Simulation summary

| Compound | Space group | Theory | Result |
|---|---|---|---|
| C15 LaRu2 | #227 | r²SCAN | density 10.01 g/cm³; energy above competing phases 61 meV/atom; cohesive energy 5.61 eV/atom; states at Fermi level 0.95 per eV per atom |
| In3Al3Si5O16 | #4 | r²SCAN | density 3.23 g/cm³; cohesive energy 5.94 eV/atom |
| Rb2PbF6 | P31c | r²SCAN | density 5.00 g/cm³; energy above competing phases 18 meV/atom; cohesive energy 3.68 eV/atom |
| Ba3Cd | #63 | r²SCAN | density 4.14 g/cm³; energy above competing phases 19 meV/atom; cohesive energy 1.97 eV/atom; states at Fermi level 0.77 per eV per atom |
| YTeCl | #129 | r²SCAN | density 5.46 g/cm³; energy above competing phases 67 meV/atom; cohesive energy 4.61 eV/atom |
| CaPt3Si2 | #191 | GGA-PBE | density 10.85 g/cm³; energy above competing phases 42 meV/atom; cohesive energy 5.45 eV/atom; states at Fermi level 0.59 per eV per atom |
| Hg3OI | #2 | r2SCAN+rVV10 | density 8.67 g/cm³; energy above competing phases 30 meV/atom; cohesive energy 1.58 eV/atom |
| Zr3O | #162 | r²SCAN | density 6.65 g/cm³; energy above competing phases 46 meV/atom; cohesive energy 6.45 eV/atom; states at Fermi level 0.69 per eV per atom |
| CsRbSiTe3 | #12 | r2SCAN+rVV10 | density 4.16 g/cm³; energy above competing phases 7 meV/atom; cohesive energy 3.14 eV/atom |
| CdAlSbTe | #31 | r²SCAN | density 5.04 g/cm³; cohesive energy 2.78 eV/atom |
| Na4BiH | #174 | r²SCAN | density 2.85 g/cm³; energy above competing phases 157 meV/atom |
| SrHg2Tl | P4/mmm | r²SCAN | density 10.06 g/cm³; energy above competing phases 51 meV/atom; cohesive energy 1.57 eV/atom; states at Fermi level 0.55 per eV per atom |